First-principles data

crystal, symmetry, functional, result
NiCr5S8, P2/m, r2SCAN meta-GGA, log moment slope with log volume 0.51; hydrostatic bulk modulus 81.5 GPa
Mg3MnRh4, Pmmm, r2SCAN meta-GGA, field gradient Vzz (Mn) -0.54 ×10²¹ V/m²; field gradient's asymmetry (Mn) 0.17; quadrupole coupling size (Mn) 4.29 MHz; highest NQR line (Mn) 1.28 MHz
Ti8GeSb2, C2/m, r2SCAN meta-GGA, bulk modulus 118 GPa
RhPt12Sb3, P4/mmm, r2SCAN meta-GGA, plasma frequency 2.52 eV; rms Fermi velocity 2.46 ×10⁵ m/s; resistivity times mean free path 23.4 ×10⁻¹⁶ Ω m²; lowest plasma frequency 1.33 eV; highest plasma frequency 2.94 eV; resistivity times mean free path along best axis 18.0 ×10⁻¹⁶ Ω m²
Mg4InSn4, I4/m, r2SCAN meta-GGA, interband ε2 (0.5 eV) 161; interband ε2 (0.75 eV) 109; interband ε2 (1 eV) 71; interband ε2 (1.25 eV) 57; interband ε2 (1.5 eV) 38; interband ε2 (2 eV) 19
CaMgAg2Al2, P-3m1, r2SCAN meta-GGA, shear modulus 33.0 GPa; Young's modulus 83.3 GPa; Poisson ratio 0.26; density 4.42 g/cm³; hydrostatic bulk modulus 53.9 GPa; universal anisotropy index 0.66
C16H6S6, C2/c, r²SCAN+rVV10, energy of formation 0.16 eV/atom
Ag2SnTe3, Cmc21, r²SCAN+rVV10, shear modulus 12.0 GPa; Young's modulus 33.0 GPa; Poisson ratio 0.37; density 6.02 g/cm³; hydrostatic bulk modulus 43.0 GPa; universal anisotropy index 0.35